[r2SCAN ΔSCF on HSE06+D3(BJ) geometries] a-HfO2/ML-MoS2, Hf atom (bonded to 6 O at 1.95 to 2.69 Å; 2.5 Å from the defect's centre; 2.5 Å into the amorphous HfO2 from the interface) at an O vacancy (charge +2; 1.1 Å into the amorphous HfO2 from the interface) in a stack (remark: atoms' shifts narrowly missed their lab check; one small model of the interface; the defect has rebonded away from its first site; the frozen core made Hf's shifts 21% too large in test molecules): ΔBE (Hf 4f, same atom, with defect minus without) = 0.89 eV
[r2SCAN ΔSCF] m-HfO2(010) sandwiched by Pt(111) electrodes, Hf atom (bonded to 6 O at 2.01 to 2.23 Å and 1 Pt at 3.43 Å; 2.2 Å from the defect's centre; 2.6 Å into the monoclinic HfO2(010) from the electrode's outer plane) at an O vacancy (4.1 Å into the monoclinic HfO2(010) from the electrode's outer plane) in a stack (remark: atoms' shifts narrowly missed their lab check; one small model of the interface; atoms move off their sites; the defect has rebonded away from its first site; the frozen core made Hf's shifts 21% too large in test molecules): ΔBE (Hf 4f, same atom, with defect minus without) = 0.32 eV